DFT results

formula & system & method & remark & Zn 1s BE shift (initial state only) vs. mean Zn BE of the defect-free film [eV] \\
\hline
amorphous InGaZnO4 of low density (5.53 g/cm³) & Zn atom (neighbours O at 1.91, 2.02, 2.06, 2.19 and 2.41 Å; nearest metal Ga at 2.79 Å), defect-free, quenched sample 1 & DFT (r2SCAN) & not checked against measurements; a learned potential made the glass & 0.11 \\